1. LaSc5Zn4, (101) film, about 10 Å thick (on the ordered crystal's own axes), with Mg for the outermost Sc: DFT (PBEsol) E_vac − E_F 3.61 eV
2. barium silver gallium germanide (BaAg₂GaGe), (100) film, slab thickness of about 9 Å, indexed in the ordered cell, Ag atoms nearest the surface replaced with Cu: HSE06 hybrid DFT electronic density of states near the Fermi level (within about 0.2 eV) 0.331 states/eV per atom
3. Mg2CdTe3 [Cc], (010) surface, 6.8 Å film: r2SCAN+D3(BJ)-ATM electron affinity χ 3.36 eV
4. Ba-Pd-Sn compound BaPdSn₃ [I4mm, no. 107], (100) slab, 4.9 Å thick layer: r2SCAN meta-GGA average nearest-neighbor distance ⟨d_NN⟩ 2.869 Å, vertical distance between the film's topmost and bottommost nuclei 3.236 Å, closest atom–atom distance 2.636 Å
5. K5PdO2I [P4/mmm], neutral O vacancy, 36-atom cell, from the pure elements: DFT-LDA (remark: doubtful: it includes the strain energy of another functional's geometry) formation enthalpy 4.75 eV
6. calcium rhodium antimonide (CaRhSb₂) [R3m, no. 160], Cd on the Sb site (Cd_Sb) (site 2 of 2), site fraction 1/16: MACE-MPA-0 (machine-learned potential) ΔE_sub 0.62 eV
7. In3SnBi [C2/m], Cd substituting for In (next to 3 Bi, 6 In and 3 Sn), 1 in 18: DFT (PBEsol) (remark: doubtful: the cells may differ in a second way, such as a distortion that only some of them made, so their differences needn't come from the stated change) ΔE_sub 0.17 eV
8. Nb4Co4SiGe3 [P-43m]: DFT (PBEsol) bulk modulus 201 GPa